Computed values

r2SCAN+rVV10 and r2SCAN gives BaAs2F8 [C2/m] a strongest infrared line of 290 cm-1, a strongest infrared line's intensity of 1201 km/mol, a total infrared intensity of 2904 km/mol and a highest polar longitudinal frequency of 682 cm-1.